Computed values

r2SCAN meta-GGA gives a (101) slab of Sc<sub>3</sub>Ru<sub>2</sub>Pt (about 12 Å thick ({310} on the underlying cubic axes), with Co for the outermost Ru) a calculated bandgap of 0.00 eV.